DFT results

With r2SCAN+rVV10, we obtain for a surface Zn atom (bonded to O and 2 F, and to Cl of the adsorbate; 1.3 Å below the adsorbate-free surface's top heavy atom) beside reacted SiCl4 (split into Cl3Si (on O) and Cl (on Zn)) on fluorinated wurtzite ZnO(10-10), with 11.9 F per nm² (coverage 0.75 per nm²) (remark: the surface is metastable, as it has a lower form; other products may be lower) a bond length Zn-O of 1.93 Å, a shortest bond length Zn-F of 1.94 Å, a longest bond length Zn-F of 2.08 Å and a bond length Zn-Cl (to the adsorbate) of 2.27 Å.